Simulation summary

Q: What does SevenNet-0 (machine-learned potential) give for Ba2InPO6 (space group Fm-3m) (remark: without LO-TO splitting)?
A: The highest zone-center phonon frequency is 690 cm-1.

Q: What does sX-LDA give for K2AlF5 (space group P4/mmm)?
A: The theoretical smallest direct gap is 9.279 eV.

Task: estimate the PET-MAD-S 1.6 (machine-learned potential) result for ordered Hf0.25Zr0.5Ti0.25N (space group P-6m2, No. 187).
Answer: bulk modulus 235 GPa

Task: estimate the r2SCAN result for S2 Se3 Te1 Zn6 (space group P1, No. 1).
Answer: longest distance from Te to its first shell of neighbours 2.602 Å

Task: estimate the rVV10 result for Sn2TaSe4Te2 (space group C2/m).
Answer: lowest optical phonon at the zone centre (negative if imaginary) -76.74 cm⁻¹

Task: estimate the r2SCAN result for Cs2 H4 Pd1 (space group P4_2/mnm, No. 136) (ε_[001] = +2.4%, uniaxial) (remark: without LO-TO splitting).
Answer: highest zone-center phonon frequency 1866 cm-1

Task: estimate the LDA result for TiPd2 (space group I4/mmm).
Answer: volume 14.5 Å³/atom

Q: What does r2SCAN give for Ga5 In1 Sb6 (space group R3, No. 146)?
A: The volume is 29.8 Å³/atom.

Q: What does r2SCAN give for Ag2 Al4 Cu1 Rh1 (space group P3m1, No. 156)?
A: The density of states within about 0.2 eV of the Fermi level is 0.232 states/eV per atom.

Q: What does HSE06 give for KInO2 (space group R-3m) (on the lattice of KLuO2)?
A: The theoretical band gap is 3.32 eV.

Task: estimate the PBEsol result for As2 Bi1 H3 Sr3 Zn3 (space group R3, No. 146) (remark: doubtful).
Answer: static dielectric constant 18.6

Task: estimate the PET-OMat-S (machine-learned potential) result for La2 Os1 Pd1 (space group Amm2, No. 38) (remark: doubtful: it relaxed to a cell whose proportions differ from the given one's by over 8%).
Answer: volume 24.7 Å³/atom